Within r2SCAN+U, MgWO4 (F-43m) is found to have a net moment of 0.00 μB per atom.